Compound, Space group, Case, Theory, Remark, Result
Ti2W2N3, I4/mmm, "neutral W interstitial, 35-atom cell", HISS, -, density of states within about 0.4 eV of the Fermi energy 0.301 states/eV per atom
Ca5Au4In intermetallic, #123, "(110) slab, film thickness 10.1 Å", r2SCAN meta-GGA, -, density of states within about 0.2 eV of the Fermi energy 0.626 states/eV per atom
zirconium gold boride Zr2AuB2, #65, "(110) slab, film thickness 9.1 Å", HSE06 hybrid DFT, -, WF 3.31 eV
cobalt silicide Co5Si, #123, "(110) slab, film thickness 5.4 Å", HSE06 hybrid DFT, "doubtful: the cells may be in different spin or electronic states, so their differences needn't come from the stated change", WF 4.18 eV
calcium nickel silver carbide Ca2NiAgC, #123, "V_Ca^0, 30-site supercell, all Δμ = 0 relative to the elemental phases", DFT-LDA, doubtful: it includes the strain energy of another functional's geometry, defect formation enthalpy ΔH_f 3.39 eV
Mg2Pd4In3 intermetallic, #164, "Ni_Pd (14-fold site), 1/16 substitution", HSE06 hybrid DFT, -, substitutional energy 1.15 eV
MgPb2S2Se, P3m1, "(11-20) surface, 4.1 Å film", DFT (PBEsol), -, valence band maximum below the vacuum level 5.26 eV
AgCuNiSn intermetallic, #166, "V_Ni^0, 32-site supercell, all Δμ = 0 relative to the elemental phases", DFT-LDA, doubtful: it includes the strain energy of another functional's geometry, defect formation enthalpy ΔH_f 0.19 eV
CsCl-type CoAl, -, "vanadium dopant on an Al site, 1/16 substitution", r2SCAN meta-GGA, -, density of states within about 0.4 eV of the Fermi energy 0.607 states/eV per atom
rubidium calcium tin selenide Rb2CaSn2Se4, #12, "(010) slab, film thickness 8.3 Å", HSE12s, -, computed energy band gap 1.74 eV
Al2Ga2NPAs2, #5, -, r2SCAN meta-GGA, -, ρ 4.338 g/cm^3; mean nearest-neighbor separation 2.139 Å; cell length a 11.79 Å; lattice constant b 5.306 Å; c 5.317 Å; conventional unit-cell parameter β 116.7 degrees
ZrNi2Sn intermetallic, #194, "(10-10) slab, film thickness 11.0 Å", DFT-LDA, -, density of states within about 0.2 eV of the Fermi energy 0.803 states/eV per atom
ordered In0.375Al0.625P0.75As0.25, #6, "Hf_In (site 2 of 3), 1/6 substitution", r2SCAN meta-GGA, -, cell length a 6.966 Å; lattice constant b 4.025 Å; c 13.28 Å; average of the 4 shortest interatomic distances from the doping site 2.517 Å; change in average atomic volume -0.046 %
ZrPd6In intermetallic, #123, "Nb_Zr, 1/4 substitution", DFT (PBEsol), "doubtful: the average over energy may be far from the value at the Fermi level itself, and can even change the other way", density of states within about 0.4 eV of the Fermi energy 0.412 states/eV per atom
Mn3Ga2Al intermetallic, #65, "(010) slab, film thickness 11.4 Å", DFT (PBEsol), -, density of states within about 0.2 eV of the Fermi energy 0.654 states/eV per atom; spin polarisation near the Fermi level -7.90 %; maximum local spin moment 2.966 μB
scandium rhodium cobalt germanide Sc3RhCo2Ge3, #38, "(010) slab, film thickness 5.5 Å", HSE06 hybrid DFT, -, WF 3.39 eV
copper indium silicide Cu2InSi, #11, -, N12, -, density of states within about 0.2 eV of the Fermi energy 0.303 states/eV per atom
Ba3La6CoCu2 intermetallic, #162, -, PET-OMat-S (machine-learned potential), -, highest zone-center phonon frequency of the computed cell 139.0 cm⁻¹
Mg2ScCu intermetallic, #139, "(100) slab, film thickness 4.5 Å", r2SCAN meta-GGA, -, density of states within about 0.2 eV of the Fermi energy 0.758 states/eV per atom
CaSc4Ga5 intermetallic, #123, "(110) slab, film thickness 7.1 Å", HSE06 hybrid DFT, doubtful: it includes the strain energy of another functional's geometry, surface formation energy 1.06 J/m2
Nb6PtAl intermetallic, #200, "Ga_Al, 1/4 substitution", DFT (PBEsol), -, density of states within about 0.4 eV of the Fermi energy 1.157 states/eV per atom
monoclinic BaIrO3, C2/m, "N substituting for O (site 1 of 6), 1 in 18", DFT (PBEsol), -, substitutional energy 2.94 eV
BaAu2SiS2Se2, #18, -, r2SCAN meta-GGA, -, lowest photon energy hν with α ≥ 10 μm⁻¹ 2.896 eV; 589 nm reflectivity 22.83 %; refractive index at 589 nm 2.830; optical constant k at λ = 589 nm 0.024; refractive index at 193 nm 1.988; optical constant k at λ = 193 nm 1.768
Mg2Sc3Ni2 intermetallic, #65, -, PET-OMat-S (machine-learned potential), -, minimum optical phonon frequency ω_min at the Γ point (imaginary modes negative) 84.88 cm⁻¹
barium platinum antimonide BaPt2Sb2, #12, "V_Ba^0, 40-atom supercell", r2SCAN meta-GGA, -, average outward displacement of the defect's nearest neighbors -0.025 Å; largest host-atom relaxation distance 0.134 Å
V4Cr5, I4/mmm, "(110) surface, 12.2 Å film", r2SCAN meta-GGA, -, mean nearest-neighbor separation 2.437 Å; film thickness t from the outermost nuclear positions 10.09 Å; minimum interatomic distance 2.394 Å
ZrNb2Mo2 intermetallic, #63, "(001) slab, film thickness 9.3 Å", PET-MAD-S 1.6 (machine-learned potential), -, surface formation energy 2.31 J/m2
Pd3Ni intermetallic, -, "(0001)-oriented film, ~9 Å thick, outermost Pd replaced by Pt", r2SCAN meta-GGA, -, spin polarisation near the Fermi level -54.52 %; maximum local spin moment 1.166 μB
HfRhAl intermetallic, #62, -, HSE06 hybrid DFT, doubtful: it includes the strain energy of another functional's geometry, formation energy per atom -1.02 eV/atom
ordered Ba0.5Ca0.5Au, #123, -, SCAN+rVV10, -, density of states within about 0.4 eV of the Fermi energy 0.647 states/eV per atom
ScAsTe, #62, "(010) slab, film thickness 7.8 Å", HSE06 hybrid DFT, -, computed smallest direct gap 0.870 eV
platinum zinc silicide Pt2ZnSi2, #12, "(110) slab, film thickness 12.4 Å", HSE06 hybrid DFT, -, computed energy band gap 0.00 eV